First-principles data

Within DFT-LDA, the (111) surface of Co (Fm-3m) (12.2 Å film) (remark: doubtful: it includes the strain energy of another functional's geometry) is found to have a surface energy of 2.60 J/m2. Experiment gives Co (Fm-3m) a mean surface energy of 2.282 J/m² (high temperature, near melting point).
orthorhombic InGa2As3 (0 1 0) (#44) (t_film = 12.5 Å) was studied in r2SCAN meta-GGA, where its surface energy equals 0.67 J/m2.